Computed values

| Crystal | Case | Theory | Remark | Result |
|---|---|---|---|---|
| bare (-111) surface of monoclinic ZrO2 | surface O atom (bonded to 2 Zr, and to Br of the adsorbate; 0.1 Å above the adsorbate-free surface's top heavy atom) beside reacted Br2 (split into Br (on Zr) and Br (on O and Zr)), adsorption density 0.75 nm⁻² | r2SCAN ΔSCF on r2SCAN+rVV10 geometries | its lab check passed, but had no case like this; other products may be lower | binding energy E_b of the oxygen 1s level with respect to the vacuum level of the surface without adsorbates (calibrated to one measured line) 536.25 eV; O 1s binding energy shift relative to the substrate peak 1.10 eV; O 1s CLS in the initial-state approximation, relative to the substrate peak 1.22 eV; final-state contribution to the O 1s core-level shift relative to the substrate peak -0.12 eV |
| (101) face of alpha-cristobalite SiO2 carrying 4.9 hydroxyls per square nanometre as single silanols | surface O atom (bonded to H and Si, and to Al of the adsorbate; donating an H bond to O; level with the adsorbate-free surface's top heavy atom) beside the adsorbed product of the step O-AlMeCl* + O3 → O-AlCl(CH2-OOOH)* (earlier: AlMe2Cl monomer binds at O-H and loses Me as CH4), adsorption density 0.61 nm⁻² | HSE06 ΔSCF on r2SCAN+rVV10 geometries | its lab check passed, but had no case like this; the product may have lower forms | binding energy E_b of the oxygen 1s level with respect to the vacuum level of the surface without adsorbates (calibrated to one measured line) 539.39 eV; O 1s binding energy shift relative to the substrate peak 1.43 eV |
| a-HfO2 (6.7 OH/nm²) | surface O atom (bonded to H and Hf, and to Al of the adsorbate; level with the adsorbate-free surface's top heavy atom; one of 2 alike) beside intact adsorbed AlMeCl2, adsorption density 0.84 nm⁻² | PBEsol ΔSCF on r2SCAN+rVV10 geometries | its lab check passed, but had no case like this; one small patch, and a learned potential made the glass; partly dissociated, with a bond stretched by over 18% | binding energy E_b of the oxygen 1s level with respect to the vacuum level of the surface without adsorbates (calibrated to one measured line) 536.97 eV; O 1s binding energy shift relative to the substrate peak 2.46 eV |